DFT results

r²SCAN predicts that the (110) surface of AgAuPdSn (space group F-43m) (13.8 Å film) has a vacuum work function of 4.5 eV.

HSE gives the (112̄0) face of Ti₂InN (space group R3̄m) (4.6 Å film) a vacuum work function of 3.8 eV.